Calculated properties

| Crystal | Space group | Method | Bulk elastic modulus [GPa] |
|---|---|---|---|
| rhombohedral V₃W₂ | R3̄m | DFT (PBEsol) | 245 |
| rhombohedral ordered InP₀.₅Sb₀.₅ | R3m | DFT (PBEsol) | 52 |
| cubic AgBiCl₆Fr₂ | Fm3̄m | DFT (PBEsol) | 30 |
| CaCu2Si | P63/mmc | PET-MAD-S 1.6 (machine-learned potential) | 72 |
| Ag2HgGeS2Se2 | Fmm2 | DFT (PBEsol) | 60 |
| V2Cu | Fmmm | PET-MAD-S 1.6 (machine-learned potential) | 162 |
| Ta2WTi | F-43m | EAM (force field) | 188 |
| orthorhombic CoGe₃Li₃Ni₅ | Imm2 | DFT (PBEsol) | 154 |